compound & symmetry & system & method & remark & surface energy [J m⁻²] \\
\hline
AcVO₄ & I4₁/a & (114) facet & r2SCAN & perhaps lowered by a distortion & 0.83 \\